First-principles data

Formula, Space group, Theory, Result
AsBa2BiCd, "Cmc21, no. 36", HSE06, harmonic mean of the directional hole effective masses 0.226 m₀; ΔE_mix vs. Cmc21 Ba2CdBi2 and Cmc21 Ba2CdAs2 1.275 meV atom⁻¹
Mg5S3SeTe, "R3m, no. 160", r²SCAN, electron effective mass m* 0.26 m₀